Calculated properties

According to DFT-r2SCAN, monoclinic NaLiBi₂Hf₄O₁₂ (#6) has a calculated electronic band gap of 3.95 eV.

At the HSE06@PBE level, trigonal ordered BiTe₀.₅Se₀.₅ (#156) ((0001) biaxial strain, ε = +1%) (remark: doubtful: the step to a band edge, which was taken from another method's bands, may not hold here) shows a calculated electronic band gap of 0.36 eV.